DFT results

With HSE03, we obtain for Nb$_{5}$GaSn$_{2}$ (C2/c) a density of states N(E) averaged over approximately E$_{F}$ ± 0.4 eV of 0.505 states/eV per atom. Calculations on ZrTiS$_{2}$Se$_{2}$ (C2/m) with DFT (LDA) yield a density of states N(E) averaged over approximately E$_{F}$ ± 0.4 eV of 0.347 states/eV per atom. With DFT-PBEsol, we obtain for Fe$_{6}$SiSn$_{2}$ (P-62m) a density of states N(E) averaged over approximately E$_{F}$ ± 0.4 eV of 0.886 states/eV per atom, a spin polarization around the Fermi energy of -71.09 %, a largest on-site spin moment of 2.301 μ_B, a magnetocrystalline anisotropy energy (MAE, easy axis positive) of -0.087 meV atom⁻¹, a magnetocrystalline anisotropy energy per unit volume (positive values favor an easy axis) of -1.042 MJ/m³ and a μ$_{orb}$ of the most magnetic element of 0.063 μ_B. With DFT-HSE06, we obtain for a neutral Si-on-C antisite (site 2 of 2) in GeSi11C2 (Cm) (28-atom cell) a density of states N(E) averaged over approximately E$_{F}$ ± 0.4 eV of 0.017 states/eV per atom. Calculations on Hf substituting for Zr in Zr2Ti2VN5 (R-3m) (1 in 8) with DFT-r2SCAN (remark: doubtful: the cells may differ in a second way, such as a distortion that only some of them made, so their differences needn't come from the stated change) yield a density of states N(E) averaged over approximately E$_{F}$ ± 0.4 eV of 0.441 states/eV per atom. Calculations on a neutral Sn-on-Rh antisite (site 1 of 3) in Sr2Rh4Ga3Sn (P-4m2) (30-atom cell) with DFT-r2SCAN yield a density of states N(E) averaged over approximately E$_{F}$ ± 0.4 eV of 0.479 states/eV per atom. With r2SCAN+SOC, we obtain for Cl substituting for S in Ag2CuSbS4 (I-42m) (1 in 16) a density of states N(E) averaged over approximately E$_{F}$ ± 0.4 eV of 0.324 states/eV per atom. With DFT-PBEsol, we obtain for Ti$_{Al}$ in AlB$_{2}$ (P6/mmm) (substitution level 1/24) a density of states N(E) averaged over approximately E$_{F}$ ± 0.4 eV of 0.129 states/eV per atom. Calculations on Si$_{Al}$ (site 6 of 6) in CoCu$_{3}$Al$_{6}$ (P3m1) (substitution level 1/18) with DFT-HSE06 yield a density of states N(E) averaged over approximately E$_{F}$ ± 0.4 eV of 0.176 states/eV per atom. With rev-vdW-DF2, we obtain for Ta$_{4}$Te$_{5}$S$_{3}$ (Pm) a density of states N(E) averaged over approximately E$_{F}$ ± 0.4 eV of 0.581 states/eV per atom. Calculations on Se$_{P}$ (next to 1 B) in GaBPSb (Cm) (substitution level 1/6) with EV93 yield a density of states N(E) averaged over approximately E$_{F}$ ± 0.4 eV of 0.176 states/eV per atom. With DFT-HSE06, we obtain for neutral Te$_{i}$ in Th$_{7}$Te$_{12}$ (P-6) (38-atom supercell) a density of states N(E) averaged over approximately E$_{F}$ ± 0.4 eV of 0.205 states/eV per atom. With DFT-r2SCAN, we obtain for neutral Fe$_{Pt}$ in FePtPdNi$_{5}$ (P4/mmm) (32-atom supercell) a density of states N(E) averaged over approximately E$_{F}$ ± 0.4 eV of 0.836 states/eV per atom, a spin polarization around the Fermi energy of -59.73 %, a total magnetic moment per cell of 32.45 μ_B and a largest on-site spin moment of 3.365 μ_B. Calculations on Al substituting for Sn (site 1 of 3) in Sn3PtS5Te3 (Cm) (1 in 6) with r2SCAN+D3(BJ) yield a density of states N(E) averaged over approximately E$_{F}$ ± 0.4 eV of 0.127 states/eV per atom. Calculations on Nb$_{Mo}$ (site 2 of 3) in TiMo$_{3}$Ga$_{2}$C$_{2}$ (P3m1) (substitution level 1/12) with HISS (remark: doubtful: the cell isn't fully relaxed) yield a density of states N(E) averaged over approximately E$_{F}$ ± 0.4 eV of 0.331 states/eV per atom. Calculations on Y$_{5}$Al$_{3}$C$_{4}$ (P4/mbm) with BEEF-vdW yield a density of states N(E) averaged over approximately E$_{F}$ ± 0.4 eV of 0.332 states/eV per atom. Calculations on neutral Co$_{Nb}$ in NbMoCo$_{4}$ (R-3m) (36-atom supercell) with DFT-PBEsol yield a density of states N(E) averaged over approximately E$_{F}$ ± 0.4 eV of 1.534 states/eV per atom, a spin polarization around the Fermi energy of -15.37 %, a total magnetic moment per cell of 12.69 μ_B and a largest on-site spin moment of 1.112 μ_B. Calculations on Ru$_{In}$ in blue gold (AuIn$_{2}$) (6.25% Ru substitution) with DFT-PBEsol yield a density of states N(E) averaged over approximately E$_{F}$ ± 0.4 eV of 0.450 states/eV per atom. With BEEF-vdW, we obtain for Pt$_{Si}$ in linzhiite (FeSi$_{2}$) (6.25% Pt substitution) a density of states N(E) averaged over approximately E$_{F}$ ± 0.4 eV of 0.390 states/eV per atom. Calculations on Au$_{Ir}$ in Ca$_{4}$Ir (Pm-3m) (substitution level 1/8) with DFT-HSE06 yield a density of states N(E) averaged over approximately E$_{F}$ ± 0.4 eV of 0.516 states/eV per atom. Calculations on CaSi$_{2}$ (I4$_{1}$/amd) with DFT-r2SCAN yield a density of states N(E) averaged over approximately E$_{F}$ ± 0.4 eV of 0.265 states/eV per atom. Calculations on Ca3InO (Pm-3m) with DFT-r2SCAN yield a density of states N(E) averaged over approximately E$_{F}$ ± 0.4 eV of 0.512 states/eV per atom. Calculations on ScZrS3 (P-6c2) with AM05 yield a density of states N(E) averaged over approximately E$_{F}$ ± 0.4 eV of 0.291 states/eV per atom. With AM05, we obtain for Mo$_{V}$ in VW (Pm-3m) (substitution level 1/16) a density of states N(E) averaged over approximately E$_{F}$ ± 0.4 eV of 0.847 states/eV per atom.